Calculated properties

With the study of a defect (r2SCAN, against HSE06's band edges, with one trapped carrier's self-interaction removed), we obtain for Tl vacancy in Tl4V2O7 [P-3m1] a formation energy of the defect with the Fermi level at mid-gap, under growth conditions that favour it of 0.11 eV.

Calculations on HfPtZn2(110) [Fm-3m] with DFT-r2SCAN yield an E_vac − EF of 4.45 eV.

Calculations on cubic tricopper arsenide(100) with DFT-PBEsol yield a surface energy of 1.03 J/m2.

With DFT-HSE06, we obtain for CaTi3O7 [Pnma] a magnetic moment per atom of 0.00 μ_B/atom.

With DFT-r2SCAN, we obtain for Gd3InMo6O24 [P1] (remark: the magnetic order is undecided) a magnetic moment per atom of 0.62 μ_B/atom.

Calculations on TaRu [P4/mmm] with DFT-r2SCAN yield a crystal density of 14.91 g cm⁻³, an E_compound − E_competing phases of 77 meV atom⁻¹, a crystal binding energy relative to isolated atoms of 7.45 eV atom⁻¹ and an electronic DOS g(EF) of 0.92 per eV per atom. When it is measured, the density is 14.83 g/cm³ (L1_0).

With DFT-r2SCAN, we obtain for MgNiO2 [P4/mmm] a crystal density of 5.24 g cm⁻³, an E_compound − E_competing phases of -6 meV atom⁻¹ and a crystal binding energy relative to isolated atoms of 5.10 eV atom⁻¹.

Calculations on a neutral vacancy on the O sublattice in Ba2NpNbO6 [C2/m] (O-rich) with DFT-r2SCAN yield a formation enthalpy of 6.39 eV.

With DFT-r2SCAN, we obtain for HfNbSi [P4/nmm] a crystal density of 9.35 g cm⁻³, an E_compound − E_competing phases of 31 meV atom⁻¹, a crystal binding energy relative to isolated atoms of 6.56 eV atom⁻¹ and an electronic DOS g(EF) of 0.40 per eV per atom.

Calculations on rutile germanium dioxide with DFT-r2SCAN yield a crystal density of 6.19 g cm⁻³, an E_compound − E_competing phases of -471 meV atom⁻¹ and a crystal binding energy relative to isolated atoms of 4.97 eV atom⁻¹. When it is measured, the density is 6.28 g/cm³ (tetragonal, single crystal) and the cohesive energy is 4.9919 eV per atom (tetragonal, 0 K).

Calculations on SrY2O2(103) [I4/mmm] with r2SCAN+rVV10 yield a surface energy of 0.72 J/m2.

With DFT-HSE06, we obtain for Pb7Ni8NbI8O48 [P1] (remark: the magnetic order is undecided) a magnetic moment per atom of 0.07 μ_B/atom.

With DFT-r2SCAN, we obtain for Ag4TeS5 [I4/m] a cell volume per atom of 19.4 Å³ per atom.

Calculations on Y4MgAg3 [Pmmm] with DFT-r2SCAN yield a magnetic moment per atom of 0.00 μ_B/atom.

With HSEsol, we obtain for indium nitride a formation energy of -0.02 eV atom⁻¹. Measurements on it find a formation enthalpy of -0.109 eV/atom (wurtzite, 298 K).

With DFT-r2SCAN, we obtain for iridium(111) (remark: on (111)) an activation barrier Ea for H2O(ads) dissociation calculated with the r2SCAN functional of 0.86 eV, an energy barrier for dissociating gaseous H2O on the surface (r²SCAN) of 0.45 eV, a r2SCAN dissociative adsorption energy of H2O (adjacent fragments) of -0.04 eV and a TS energy for H2O bond scission calculated with the r2SCAN meta-GGA of 0.453 eV.

With r2SCAN, with the LDA for the positron, we obtain for SrNi4Sn2 [I4/mcm] a bulk positron lifetime of 149.7 ps.

With r2SCAN+U+rVV10, we obtain for CrTiBr6 [P-31c] a computed direct band gap of 1.32 eV.

Calculations on interstitial Cl in CoAl5 [I4/mcm] with DFT-r2SCAN yield an interstitial chlorine binding energy of -0.76 eV, an effective volume of one added chlorine atom of 18.1 Å³ and a net spin moment change of the simulation cell after inserting one chlorine atom of 0.00 Bohr magnetons.

With DFT-r2SCAN, we obtain for Se at an interstitial site in Ni4B3 [Pnma] a net spin moment change of the simulation cell after inserting one selenium atom of 0.00 Bohr magnetons.

Calculations on Sc5Si3(10-10) [P63/mcm] with DFT-PBEsol yield a surface energy of 1.69 J/m2.

Calculations on the (114) surface of Sc5Pd2Ga5 [Immm] with DFT-r2SCAN yield an E_vac − EF of 3.99 eV.

Calculations on KAg2SbS4 [I-42m] with r2SCAN+rVV10 yield an area fraction of {001} facets in the Wulff shape of 14.6 %.

Calculations on ScIn3Te6 [R3] with r2SCAN+rVV10 yield a shear elastic modulus of 14 GPa and a Young's modulus of elasticity of 39 GPa.